Simulation summary

| Formula | Symmetry | System | Functional | Remark | Result |
|---|---|---|---|---|---|
| MoO$_2$(C5H7O2)2 on the Mo(321) surface precovered with 5.4 Al per nm² | - | 1.67 nm² cell, acac: acetylacetonate | optB88-vdW//rev-vdW-DF2 | the same calculation in rev-vdW-DF2 missed its lab check on clean surfaces; an adsorbed state may be short-lived; the clean surface was searched harder than the layer | change in adsorption energy from the clean surface (positive if weaker) 0.82 eV |
| missing O atom near the interface of amorphous Al$_2$O$_3$ with amorphous SiO$_2$ | - | 6.1 Å into the amorphous SiO2 from interface 1, total charge 0, reaction: among the atoms of Si-Si + H2O, a step that breaks O-H and forms Si-H | HSE | one path at one site in one model; a more direct path may be much lower; may include a change elsewhere in the stack; the top is that of the reactants' approach, before the bond breaks; the bond breaks after this top; not checked against measurements | reverse barrier 3.46 eV |
| Ge(100)-(2×1):H, one H per surface dimer atom | - | reaction Ge-H* + BCl3 → Ge-Cl* + BHCl2 (ligand's swap with surface hydrogen), 1.28 nm² simulation cell | transition-state theory on HSE06-D3(BJ)//r²SCAN+rVV10 | not checked against measurements | log10 of the rate constant of crossing the barrier in s⁻¹ (from the adsorbed state, 300 °C) 8.6; log10 of the rate constant of crossing the barrier in s⁻¹ (from the adsorbed state, 400 °C) 9.2 |
| atomically adsorbed iodine on Cl-covered TaSi$_2$(10-12) (Si-terminated, initial Cl coverage 9.2 per nm²) | - | periodic surface cell of 1.53 square nanometres | rev-vdW-DF2 | the surface itself rearranges; the layer has a lower arrangement that the search missed; may include a further rebuilding of the surface; the layer is metastable | shortest bond from adsorbate I to surface Si 2.55 Å |
| ferroelectric orthorhombic hafnium oxide | - | Sc incorporated on the Hf sublattice neighboring Ta incorporated on the Hf sublattice, charge -1, spin 1/2, about C1 symmetry, nucleus: Hf with 7 O at 2.03 to 2.26 Å, 3.41 Å from the atom with the most spin | r²SCAN on HSE06 geometries | hardly checked against measurements for such a metal; the electron may be partly the host's own; the isotropic part lacks core polarization | isotropic ¹⁷⁷Hf hyperfine coupling a 5.23 MHz; axial ¹⁷⁷Hf hyperfine coupling b (A∥ = a + 2b) -0.26 MHz |
| alpha-Al2O3 | R-3c | interstitial Fe, in its lowest form at each charge | DD-r²SCAN | the spin is unsure; not checked against measurements | lowest principal value of the elastic dipole (positive if it expands the crystal) (charge +2, Fermi level at the valence band top) 7.5 eV; middle principal value of the elastic dipole (positive if it expands the crystal) (charge +2, Fermi level at the valence band top) 7.5 eV; highest principal value of the elastic dipole (positive if it expands the crystal) (charge +2, Fermi level at the valence band top) 37.1 eV |
| CH$_3$CH$_2$CH$_3$* → CH$_3$CH$_2$CH$_2$* + H* on the Al-terminated D0₂₃ ZrAl$_3$(110) surface | - | - | optB88-vdW//rev-vdW-DF2 | not checked against measurements | reaction energy (each species adsorbed separately) 0.18 eV |
| the aqueous oxidation of the Ge-Ge bond of Ge(GeH3)2(OH)-GeH3 (a cluster model of germanium) by ClO⁻ | - | 3 further explicit waters, etchant at 1 mol/L, one-step oxidation | ωB97M-V/SMD//B3LYP-D4 | this method missed its lab check; the change with temperature is unreliable; only the oxidant's O transfer was searched, and its Cl transfer may be much faster; ωB97M-V's barriers for Ge and SiGe are far above those from measured etch rates | Gibbs energy barrier at 80 °C (largest rise from the reactants or any minimum reached first) 101.3 kJ/mol; log10 of the Eyring rate per bond in s⁻¹ (80 °C, 1 mol/L of etchant) -2.1 |